First-principles data

r2SCAN+SOC gives Ca2PSb2 [Immm] a density of states N(E) averaged over approximately EF ± 0.2 eV of 0.243 states/eV per atom.